Calculated properties

At the r2SCAN+U level, Zn11Fe2O14 (P2/m) shows a G of 46 GPa and a Young modulus of 125 GPa.
At the DFT-r2SCAN level, KCN (P1) shows a G of 3 GPa and a Young modulus of 8 GPa.